Computed values

The initial uptake of bis(cyclopentadienyl)dimethylhafnium after the inhibitor butanal (100 Pa; a full layer wherever it stays) on pair of bare W(110) and, as its reference, amorphous SiO2 with 4.1 OH/nm² (precursor partial pressure 10 Pa) was studied in transition-state theory on r2SCAN+rVV10 (no better than guessing on published processes) (remark: this method missed its lab check on sticking probabilities; first steps on ideal surfaces, not a film's selectivity; one patch of a glass that a learned potential made; the slab has a lower form; this approach missed its lab check on selectivity; uptake on W(110) is rough), where its log10[uptake rate on W(110) / uptake rate on SiO2] at 150 °C equals -4.1, its log10[uptake rate on W(110) / uptake rate on SiO2] at 250 °C equals -4.4 and its log10[uptake rate on W(110) / uptake rate on SiO2] at 350 °C equals -4.3.